DFT results

Calculations on F_i in InGaZnO4 in No. 10 (Ga and Zn ordered in rows, charge -1, atom: Zn with 5 O at 1.99 to 2.30 Å and 1 F at 2.02 Å, 2.0 Å from the defect) with PBEsol ΔSCF on r2SCAN geometries (remark: such values missed their lab check, which had only other elements) yield a Zn 2p BE shift vs. pristine crystal of -0.48 eV.